Simulation summary

Rb3SiS3 in #12 by HSE06 -> volume 31 Å³ per atom
TaNbO4 in #4 by r2SCAN -> volume 12 Å³ per atom
Cs2ZrO3 in #63 by r2SCAN -> volume 22 Å³ per atom
La3ZrO in #221 by PBEsol -> volume 25 Å³ per atom